DFT results

trigonal diiron silicide (Fe2Si) (P-3m1, no. 164)
functional: PBEsol
a-axis lattice constant: 3.883 Å
lattice constant c: 4.776 Å
volumetric mass density: 7.443 g cm⁻³
average nearest-neighbor distance ⟨d_NN⟩: 2.358 Å
minimum atomic pair distance r_min: 2.344 Å
measured: a = 4.052 Å (hexagonal); Fe2Si (phase not stated): density = 7 g/cm³

orthorhombic BeGePAs (I212121, no. 24), Bi-on-P substitution, 1 out of 16
functional: r2SCAN
a-axis lattice constant: 5.310 Å
b-axis lattice constant: 5.325 Å
lattice constant c: 10.68 Å
doped-site bond distance d_avg, averaged over the 4 nearest neighbours: 2.540 Å
volume change per atom: 1.532 %

monoclinic Ba2SiTe4 (P21/m, no. 11)
functional: HSE06
calculated width of the largest electronic gap close to E_F: 1.863 eV
calculated electronic gap between occupied and empty levels: 1.863 eV

PuO2 (Fm-3m), F substituting for O, 1 in 16
functional: r2SCAN
remark: doubtful: it includes the strain energy of another functional's geometry
substitution energy: -0.74 eV

hexagonal lutetium scandate (LuScO3) (P63/mmc, no. 194), (11-20)-oriented surface, 3.5 Å slab
functional: r2SCAN
surface energy per unit area: 1.23 J m-2

orthorhombic yttrium sesquitelluride (Y2Te3) (Fddd, no. 70), (100)-oriented surface, 8.6 Å slab
functional: AM05
remark: doubtful: it includes the strain energy of another functional's geometry
surface energy per unit area: 0.68 J m-2

cubic Al7Ni (Fm-3m, no. 225), neutral Al vacancy (next to 12 Al), 64-atom simulation cell, Al-rich chemical potentials
functional: r²SCAN+rVV10
formation energy: 0.67 eV

tetragonal In4NAs3 (P-4m2, no. 115), Si-on-N substitution, 1 out of 4
functional: rev-vdW-DF2
remark: doubtful: it includes the strain energy of another functional's geometry
substitution energy: -0.03 eV

monoclinic InCuSTe (Cc, no. 9), Sb-on-Te substitution, 1 out of 8
functional: PBEsol+D3
calculated electronic gap between occupied and empty levels: 0.000 eV

(100)-oriented tetragonal ZnHg4S5 surface (I-4m2, no. 119), 6.1 Å slab
functional: r2SCAN
ionization potential (IP): 5.69 eV

filled skutterudite Ru4CeP12, neutral P vacancy, 34 atoms/cell
functional: r2SCAN
remark: doubtful: the moment doesn't fit the electron count, so bands are partly filled on this k-mesh
net spin magnetic moment per cell: 1.222 μB
maximum spin magnetic moment on a single atom: 0.724 μB

MnHfAs2O8 (I-4m2)
functional: r²SCAN+rVV10
remark: not the ground state
maximum spin magnetic moment on a single atom: 4.423 μB

orthorhombic GaAl2P2As (Imm2, no. 44)
functional: HSE06@PBE
calculated E_g (direct): 2.360 eV

monoclinic GaIn5P4Sb2 (Cm, no. 8)
functional: r2SCAN
a-axis lattice constant: 15.91 Å
b-axis lattice constant: 4.249 Å
lattice constant c: 10.20 Å

Zr5Pb3Sb (P63/mcm), neutral Zr-on-Pb antisite, 36-atom cell
functional: r²SCAN+rVV10
density of states within about 0.4 eV of the Fermi energy: 0.560 states/eV per atom

(110)-oriented cubic ZnRh2Ge surface (Fm-3m, no. 225), 6.3 Å slab
functional: HSE12s
vacuum work function: 4.62 eV

(0001)-oriented hexagonal terbium sesquioxide surface, 5.8 Å slab
functional: PBEsol+U
remark: doubtful: it includes the strain energy of another functional's geometry
surface energy per unit area: 2.82 J m-2

RuWV, (100) film, around 8 angstroms thick, outermost ruthenium swapped out for osmium
functional: PBEsol
average nearest-neighbor distance ⟨d_NN⟩: 2.471 Å
separation of the outermost nuclei along the surface normal: 5.952 Å
nearest-neighbour separation between a substitutional atom and the host film: 2.405 Å

orthorhombic TeSO4 (Ima2, no. 46)
functional: HSE06
onset of the high-absorption region (α ≥ 10/μm): 4.631 eV
R at 589 nm: 11.73 %
n(589 nm): 2.042
k at 589 nm: 0.000
n(193 nm): 2.014
k at 193 nm: 0.827

orthorhombic distrontium cuprate (Sr2CuO3) (Immm, no. 71), Mg-on-Cu substitution, 1 out of 5
functional: PBEsol
substitution energy: -2.54 eV

(110)-oriented cubic WTa surface (Fd-3m, no. 227), 6.8 Å slab
functional: r2SCAN
average nearest-neighbor distance ⟨d_NN⟩: 2.736 Å
vertical distance between the film's topmost and bottommost nuclei: 4.609 Å
minimum atomic pair distance r_min: 2.703 Å

cubic Al16Rh7Ti6 (Fm-3m, no. 225), Ni-on-Rh substitution (site 1 of 2), 1 out of 7
functional: BEEF-vdW
density of states within about 0.4 eV of the Fermi energy: 0.518 states/eV per atom

(001)-oriented monoclinic TiZrSb2 surface (P21, no. 4), 11.0 Å slab
functional: r2SCAN
density of states within about 0.2 eV of the Fermi energy: 0.551 states/eV per atom

kesterite CZGS, Ag-on-Cu substitution (site 1 of 2), 1 out of 8
functional: r2SCAN
a-axis lattice constant: 5.337 Å
lattice constant c: 10.60 Å
doped-site bond distance d_avg, averaged over the 4 nearest neighbours: 2.471 Å
volume change per atom: 1.893 %

tetragonal V4N3 (I4/mmm, no. 139), Fe-on-vanadium substitution (5-fold site), 1 out of 20
functional: PBEsol
density of states within about 0.4 eV of the Fermi energy: 0.657 states/eV per atom
spin polarization P close to the Fermi level: -1.23 %
net spin magnetic moment per cell: 2.585 μB
maximum spin magnetic moment on a single atom: 2.250 μB

monoclinic CuYSi3 (P2/m, no. 10)
functional: PET-MAD-S 1.6 (machine-learned potential)
remark: without LO-TO splitting
top zone-centre optical mode: 467 cm-1

In5AlAs3Sb3 (Amm2), (010) surface, 8.6 Å film
functional: LDA
vacuum work function: 4.57 eV

monoclinic HgCd3Se4 (Pm, no. 6), neutral Se vacancy (site 1 of 4), 32-atom supercell, referenced to the pure elements
functional: r2SCAN
formation energy: 2.10 eV

cubic Ni4RhNb (F-43m, no. 216), Co-on-Rh substitution, 1 out of 4
functional: BEEF-vdW
remark: doubtful
substitution energy: 0.70 eV

triclinic Mg2Ca7SN5 (P1, no. 1), two solute atoms near each other
functional: PBEsol
remark: doubtful: the reference from which the result counts may be unsound
pair interaction energy E_int (negative values indicate attraction): 0.287 eV

hexagonal V2ScB6 (P6/mmm, no. 191), Nb-on-vanadium substitution, 1 out of 12
functional: PBEsol
substitution energy: -0.15 eV

Hf4Nb2TiC7 (Imm2), neutral Hf vacancy (site 1 of 4), 28-atom cell
functional: r2SCAN
average outward displacement of the defect's nearest neighbors: 0.081 Å
maximum host-atom displacement: 0.111 Å